{"compound": "HCHO_ads → CH₂_ads + O_ads on aluminum-terminated Al₃Ta(110)", "method": "r2SCAN+rVV10//rev-vdW-DF2", "remark": "not checked against measurements", "reaction energy relative to isolated adsorbed species, without coadsorbate interactions [eV]": -1.48}
{"compound": "C₂H₅_ads → CH₃CH_ads + H_ads on silicon-terminated Mo₅Si₃(110)", "method": "r2SCAN+rVV10//rev-vdW-DF2", "remark": "not checked against measurements", "reaction energy relative to isolated adsorbed species, without coadsorbate interactions [eV]": -0.14}
{"compound": "the reaction SiCl2* → SiCl* + Cl* on Si-terminated CoSi2(111) precovered with 16.1 Si per nm²", "system": "1.12 nm² cell", "method": "RPBE//rev-vdW-DF2", "remark": "not checked against measurements", "reaction energy relative to isolated adsorbed species, without coadsorbate interactions [eV]": -0.29}
{"compound": "CH₂C(C)C(C)CHCHC* dissociation into CH₂C(C)CCHCHC* and C* on Ru(0001)", "method": "RPBE//rev-vdW-DF2", "remark": "not checked against measurements", "reaction energy relative to isolated adsorbed species, without coadsorbate interactions [eV]": 0.47}
{"compound": "H-terminated Si(100)-(2×1), one H per surface dimer atom", "system": "reaction Si-H* + RuCpEt(CO)2 → Si-Ru(C5H5)(CO)2* + C2H6 (RuCpEt(CO)2 = dicarbonyl(cyclopentadienyl)(ethyl)ruthenium), lateral cell area: 1.18 nm²", "method": "r2SCAN+rVV10", "remark": "not checked against measurements", "reaction energy with the products still adsorbed, referenced to the separated reactants [eV]": -1.99, "reaction energy including product desorption, relative to the separated reactants [eV]": -1.77, "by-product desorption energy [eV]": 0.22}
{"compound": "surface reaction CH₃CCH* → CH₃CC* + H* on the Al-terminated γ-TiAl(110) surface", "method": "r2SCAN+rVV10//rev-vdW-DF2", "remark": "not checked against measurements; the slab's lower magnetic state isn't used", "reaction energy relative to isolated adsorbed species, without coadsorbate interactions [eV]": -0.36}
{"compound": "the reaction Rh(C2H5)F2* → Rh(C2H5)F* + F* on Al/Rh-terminated RhAl(110)", "method": "r2SCAN+rVV10//rev-vdW-DF2", "remark": "this method puts whole depositions too far uphill", "reaction energy relative to isolated adsorbed species, without coadsorbate interactions [eV]": 0.03}
{"compound": "SiBr₂(a) → SiBr(a) + Br(a) step on the C49-TiSi₂(021) slab terminated by Si (bulk cell with a < c < b)", "method": "rev-vdW-DF2", "remark": "not checked against measurements", "reaction energy relative to isolated adsorbed species, without coadsorbate interactions [eV]": -0.82}